| compound | symmetry | method | remark | result |
|---|---|---|---|---|
| Mg2MnWO6 | R3 | r2SCAN+U and HSE06 | signs depend on the cell's orientation | piezoelectric polarisation per unit strain, e<sub>11</sub> 0.38 C/m2; piezoelectric polarisation per unit strain, e<sub>14</sub> -0.35 C/m2; piezoelectric polarisation per unit strain, e<sub>15</sub> 0.86 C/m2; piezoelectric polarisation per unit strain, e<sub>22</sub> 0.25 C/m2; piezoelectric polarisation per unit strain, e<sub>31</sub> 0.41 C/m2; piezoelectric polarisation per unit strain, e<sub>33</sub> 0.72 C/m2 |
| KCoAu3(CN)6 | P312 | r2SCAN and HSE06 | signs depend on the cell's orientation | piezoelectric polarisation per unit strain, e<sub>14</sub> -0.04 C/m2; piezoelectric polarisation per unit strain, e<sub>22</sub> 0.06 C/m2 |
| orthorhombic ZnGeN2 | Pna21 | r2SCAN meta-GGA | signs depend on the cell's orientation | piezoelectric polarisation per unit strain, e<sub>15</sub> -0.30 C/m2; piezoelectric polarisation per unit strain, e<sub>24</sub> -0.27 C/m2; piezoelectric polarisation per unit strain, e<sub>31</sub> -0.41 C/m2; piezoelectric polarisation per unit strain, e<sub>32</sub> -0.42 C/m2; piezoelectric polarisation per unit strain, e<sub>33</sub> 0.66 C/m2 |
| Mo<sub>3</sub>La<sub>2</sub>O<sub>12</sub> | P-42<sub>1</sub>m, tetragonal | r2SCAN meta-GGA | signs depend on the cell's orientation | piezoelectric polarisation per unit strain, e<sub>14</sub> 0.12 C/m2; piezoelectric polarisation per unit strain, e<sub>36</sub> 0.00 C/m2 |